{"formula": "ordered Si0.5Ge0.5", "sg": "Imm2", "case": "(010) surface plane, 3.9 Å film, hydrogen-capped", "xc": "DFT (PBEsol)", "ionization potential [eV]": 4.93}
{"formula": "antifluorite dilithium telluride", "case": "(111) surface plane, 11.3 Å film", "xc": "HSE06@PBE", "ionization potential [eV]": 5.04}
{"formula": "scandium sesquiselenide", "sg": "Pnma", "case": "(010) surface plane, 3.8 Å film", "xc": "HSE06 hybrid DFT", "ionization potential [eV]": 6.84}
{"formula": "Ga1 N3 Sc2", "sg": "P-3m1", "case": "(10-10) surface plane, 10.9 Å film", "xc": "DFT-LDA", "ionization potential [eV]": 4.67}
{"formula": "3R-molybdenum(IV) selenide", "case": "nanosheet, 4 layers", "xc": "r²SCAN+D3(BJ)", "remark": "doubtful", "ionization potential [eV]": 5.08}
{"formula": "ordered Ge0.75Si0.25", "sg": "P3m1", "case": "(11-20) surface plane, 7.9 Å film, hydrogen-capped", "xc": "DFT (PBEsol)", "ionization potential [eV]": 4.69}
{"formula": "Al1 As2 In2 P1", "sg": "Cm", "case": "(010) surface plane, 8.4 Å film", "xc": "HSE06@PBE", "ionization potential [eV]": 5.57}
{"formula": "lead monotelluride", "case": "(010)-oriented film, about 8 Å thick", "xc": "HSEsol", "ionization potential [eV]": 5.05}